Computed values

Compound, Symmetry, Method, Absorptive part ε2 of the interband dielectric function averaged from 800 to 2500 nm
orthorhombic AuNiRhTi, Pmmm, r2SCAN, 31
orthorhombic AlCa₃In, Cmcm, r2SCAN, 25
L10 NiPt, P4/mmm, r2SCAN, 42
MoPd, Pmma, r2SCAN, 50
TiNbSb, Pnma, r2SCAN, 39
tetragonal Al₂AuPd₂, P4/mbm, r2SCAN, 20
hexagonal Ca₃Sn, P6₃/mmc, r2SCAN, 12
Y7Ge3N2, Cmmm, r2SCAN, 22
tetragonal Ga₃NiY, I4̄m2, r2SCAN, 25
orthorhombic BaInPd₃, Imma, r2SCAN, 23
orthorhombic Ca₃Cu₂Si₄Zn₂, Immm, r2SCAN, 22
tetragonal Fe₄PtRh₅, P4/mmm, r2SCAN, 42
CaRh2Ga2B, P4/mmm, r2SCAN, 29
tetragonal NbRh₅Ta₄, P4/mmm, r2SCAN, 22
monoclinic Ag₅Pd₂, C2/m, r2SCAN, 13
monoclinic LaPd₉Zn₃, C2/m, r2SCAN, 37